Calculated properties

Formula, System, Functional, Remark, Ga 2p binding energy shift with respect to the same atom without the defect [eV]
GaN with SiO2 films on its polar faces, Ga atom (bonded to 2 N at 1.95 to 1.98 Å and 1 Si at 2.44 Å; 2.3 Å from the defect's centre; 0.3 Å into the GaN from the interface at the Ga face (0001) of GaN) at an N vacancy (charge +1; 1.3 Å into the GaN from the interface at the Ga face (0001) of GaN) in a stack, HSE06 ΔSCF, atoms' shifts narrowly missed their lab check; one small model of the interface; atoms move off their sites, 1.02